Simulation summary

Compound, Symmetry, Functional, Remark, Orientationally averaged effective hole mass (harmonic average) [m0]
orthorhombic SrScCuTe3, Cmcm, r²SCAN+rVV10, -, 0.295
trigonal SrAl2Ge2O8, P-3, r²SCAN, doubtful, 5.878